{"compound": "SrPbP", "space_group": "P4/nmm", "system": "at 1.5 GPa", "method": "HSE06 hybrid DFT", "volume per atom [A^3/atom]": 29.0}